Computed values

compound & symmetry & system & theory & calculated E$_{g}$ [eV] \\
\hline
Ag$_{6}$BiPSe$_{8}$ & F$\bar{4}$3m, no. 216 & - & hybrid DFT (HSE06) & 0.00 \\
TaNbCo(110) surface & Fmmm, no. 69 & d$_{slab}$ = 4.3 Å & r2SCAN+rVV10 & 0.00 \\